Computed values

We ran RPBE on rescaled r2SCAN geometries on the Cu-Cl pair (Cu on Ru's site and Cl off-centre on a vacant Ru site) in Ru (space group P63/mmc) (96-site supercell, 3.68 Å apart, on lattice sites 4.27 Å apart, sharing 3 host neighbours, Cl beside 3 Ru) (remark: the same calculation in r2SCAN missed its lab check on indium's pairs in Cu and Ag; may include binding to the vacancy beside Cl) and found that its binding energy of the complex (positive if association is favoured) is -0.045 eV.